Simulation summary

Pb3SeTe2 in Pmmn, (100)-oriented surface, 6.7 Å film; HSE; conduction band minimum below the vacuum level 4.43 eV
Sb2S3 in P21/c, sheet, 4 layers; r2SCAN+D3(BJ); conduction band minimum below the vacuum level 3.97 eV
ordered HfS1.6Se0.4, two-dimensional structure; r²SCAN; conduction band minimum below the vacuum level 5.01 eV
Ta3TeI7 in P63mc, sheet, 1 layer; optB88-vdW (remark: doubtful); conduction band minimum below the vacuum level 4.62 eV
VTeSe4, sheet; TM; conduction band minimum below the vacuum level 4.81 eV
ordered Mg0.2Zn0.8Se0.8Te0.2 in Cm, (010)-oriented surface, 8.2 Å film; r²SCAN; conduction band minimum below the vacuum level 3.39 eV
Bi2Sb2S3Se3, sheet; r²SCAN (remark: doubtful); conduction band minimum below the vacuum level 4.39 eV
TlHgCl3 in Pnma, (010) surface, 8.6 Å film; HISS; conduction band minimum below the vacuum level 3.21 eV
silver indium diselenide in R-3m, (11-20)-oriented surface, 9.9 Å film; HSE (remark: doubtful); conduction band minimum below the vacuum level 4.75 eV
BaSrSi in Pnma, (100)-oriented surface, 12.6 Å film; r2SCAN+SOC; conduction band minimum below the vacuum level 1.50 eV
Pb4GeTe5 in I4, (110)-oriented surface, 21.3 Å film; rev-vdW-DF2; conduction band minimum below the vacuum level 3.57 eV
MgZn2S2Se in Imm2, (100)-oriented surface, 7.8 Å film; rev-vdW-DF2; conduction band minimum below the vacuum level 3.83 eV
BaHfSe3 in Cmcm, (001)-oriented surface, 7.8 Å film; GGA-PBEsol; conduction band minimum below the vacuum level 3.41 eV
SrAl2Te4, thin film exposing the (100) face, about 12 Å thick (on the ordered crystal's own axes), with S for the outermost Te; TASK; conduction band minimum below the vacuum level 2.13 eV
Mg2Pb3S3Se2 in R3m, (11-20)-oriented surface, 6.0 Å film; GGA-PBEsol; conduction band minimum below the vacuum level 4.20 eV
Ag2HgSiSe3Te in Cm, (010)-oriented surface, 8.3 Å film; HISS+SOC; conduction band minimum below the vacuum level 4.10 eV
Hf2TiSe6 in P-31m, two-dimensional structure, 2 layers; optB86b-vdW; conduction band minimum below the vacuum level 5.39 eV
LaLuO3 in P3m1, (11-20) surface, 3.7 Å film; r²SCAN; conduction band minimum below the vacuum level 1.32 eV
BaCaZnAs2 in Cmc21, (110)-oriented surface, 4.2 Å film; HSEsol; conduction band minimum below the vacuum level 1.84 eV
LaYO4 in Cm, (010)-oriented surface, 4.0 Å film; GGA-PBEsol; conduction band minimum below the vacuum level 1.26 eV
strontium trisulfide in Aea2, (010)-oriented surface, 4.0 Å film; r²SCAN; conduction band minimum below the vacuum level 3.03 eV
MgCd2STe2 in Imm2, (010) surface, 6.6 Å film; GGA-PBEsol; conduction band minimum below the vacuum level 3.79 eV
K3LaBr6 in R-3, (11-20)-oriented surface, 8.2 Å film; r²SCAN; conduction band minimum below the vacuum level 2.23 eV
ordered Sn0.5Ge0.5S0.5Se1.5 in P21/m, two-dimensional structure, 2 layers; r2SCAN+D3(BJ); conduction band minimum below the vacuum level 5.62 eV
Cu2MoSe4 in P-42m, two-dimensional structure, 1 layer; rev-vdW-DF2; conduction band minimum below the vacuum level 4.42 eV
SrFeO6I in P312, (11-20)-oriented surface, 7.8 Å film; r²SCAN (remark: not the ground state); conduction band minimum below the vacuum level 5.79 eV
Ga5N2P2Sb in R3m, (11-20) surface, 5.5 Å film; BEEF-vdW; conduction band minimum below the vacuum level 4.70 eV
CaSb in R3m, (11-20)-oriented surface, 4.8 Å film; HISS; conduction band minimum below the vacuum level 3.06 eV
SrHN in Cmcm, (100)-oriented surface, 12.9 Å film; LDA; conduction band minimum below the vacuum level 1.76 eV
Be2ZnTe3 in Cc, (010)-oriented surface, 18.3 Å film; HISS+SOC; conduction band minimum below the vacuum level 3.12 eV
half-Heusler ScNiSb, (110)-oriented surface, 10.7 Å film; HSE; conduction band minimum below the vacuum level 3.65 eV
germanium oxide in C2/m, (110)-oriented surface, 11.3 Å film; HISS; conduction band minimum below the vacuum level 4.51 eV